DFT results

compound	symmetry	case	theory	result
K2BaSnTe4	I-42m	temperature: 300	Boltzmann equation in PET-OMAD, on a structure that the potential relaxed and DFT didn't	Tr(κ_L)/3 at 300 K (BTE, ML interatomic potential) 0.34 W m⁻¹ K⁻¹; lattice thermal conductivity (LTC) along the highest-LTC direction, MLFF-based BTE, 300 K 0.41 W m⁻¹ K⁻¹; lowest principal lattice thermal conductivity (LTC) at 300 K from a phonon BTE calculation with a machine learning potential (MLP) 0.31 W m⁻¹ K⁻¹; ratio of largest to smallest principal lattice thermal conductivity at 300 K from the phonon Boltzmann equation with a machine-learnt potential 1.33; average isotopically pure lattice thermal conductivity at 300 K (BTE, machine-learning potential) 0.35 W m⁻¹ K⁻¹; mean relative phonon linewidth at 300 K (BTE, machine-learning potential) 6.3 %
tetragonal ZnIrFe2	P4/mmm	-	r2SCAN meta-GGA	formation energy per atom -0.05 eV atom⁻¹
rock-salt BaTe	Fm-3m	-	r2SCAN with spin-orbit coupling	r2SCAN+SOC band gap 1.70 eV
La2Cu2Cl	P-6m2	-	DFT (PBEsol)	maximum-to-minimum directional resistivity ratio 2.48; phonon-limited resistivity along the most conductive direction at 300 K 96.40 μΩ-cm; square-wire resistivity ρ (w = 8 nm, T = 300 K) 109.7 μΩ-cm; τ_Drude(300 K) 4.8 fs; DFT-PBEsol intraband plasma frequency 2.92 eV; phonon-limited electrical resistivity at 77 K from the Ziman formula 26.59 μΩ-cm